Calculated properties

AgCdLaP₂ in P3m1, #156 by r2SCAN meta-GGA → K_0 77 GPa
As₂Ba₃O₈ in R3̄m, #166 by r2SCAN+rVV10 → K_0 84 GPa
Nb₄RuTa₄ in C2/m, #12 by r2SCAN meta-GGA → K_0 206 GPa
Ag₃BaTe₃ in P6₃/m, #176 by r2SCAN+rVV10 → K_0 16 GPa
Ge₄Sn₂Te₇ in R3̄m, #166 by r2SCAN+rVV10 → K_0 36 GPa
BiS₆Sc₃ in P2₁/m, #11 by r2SCAN+D4 → K_0 78 GPa
C₄O₂Zr₉ in C2/m, #12 by r2SCAN meta-GGA → K_0 153 GPa
Ge₂O₆Ti in P4₂/mnm, #136 by r2SCAN+rVV10 → K_0 252 GPa
C₅MoZr₄ in R3̄m, #166 by DFT (PBEsol) → K_0 259 GPa
Sr2CuFeO3S in P4/nmm by r2SCAN meta-GGA → K_0 101 GPa
CaNi₈O₁₆Zn₇ in R3̄m, #166 by r2SCAN+U → K_0 194 GPa
IrSi₆₄ in R3̄m, #166 by r2SCAN meta-GGA → K_0 97 GPa
Cd₁₆CrMg₈Se₃₂Zn₇ in C2, #5 by r2SCAN+rVV10 → K_0 55 GPa
In₃MgSc₅ in P6₃/mcm, #193 by r2SCAN meta-GGA → K_0 68 GPa
Mg₂₃Sr₆ in Fm3̄m, #225 by r2SCAN meta-GGA → K_0 30 GPa
NdRbTe₄ in P4/nbm, #125 by r2SCAN+rVV10 → K_0 30 GPa